DFT results

5-layer stack of WSe2 in AbA BcB AbA BcB CbC stacking, site letters run upward through the stack, cations lowercase and anions uppercase by HSE06 on r2SCAN+rVV10 geometries (remark: not checked against measurements) => energy of the valence band top at the Gamma point measured from the vacuum level above -5.258 eV, wavefunction weight on layer 1 from the bottom at the valence band edge E$_{v}$ 5 %, wavefunction weight on layer 2 from the bottom at the valence band edge E$_{v}$ 25 %, wavefunction weight on layer 3 from the bottom at the valence band edge E$_{v}$ 35 %, wavefunction weight on layer 4 from the bottom at the valence band edge E$_{v}$ 28 %, wavefunction weight on layer 5 from the bottom at the valence band edge E$_{v}$ 7 %
a 4-layer stack of MoS2 in AbA BcB CbC AcA stacking, sites lettered from the bottom, anions in capitals by rev-vdW-DF2 (remark: not checked against measurements) => E$_{VBM}$ − E$_{vac}$ (top side) -5.506 eV, conduction band minimum relative to the top vacuum level -4.519 eV
a 5-layer stack of WS2 in AbA CaC BcB CbC BcB stacking, sites lettered from the bottom, anions in capitals by rev-vdW-DF2 with spin-orbit coupling (remark: not checked against measurements) => energy of the valence band top at the Gamma point measured from the vacuum level above -5.324 eV, wavefunction weight on layer 1 from the bottom at the valence band edge E$_{v}$ 16 %, wavefunction weight on layer 2 from the bottom at the valence band edge E$_{v}$ 42 %, wavefunction weight on layer 3 from the bottom at the valence band edge E$_{v}$ 29 %, wavefunction weight on layer 4 from the bottom at the valence band edge E$_{v}$ 11 %, wavefunction weight on layer 5 from the bottom at the valence band edge E$_{v}$ 2 %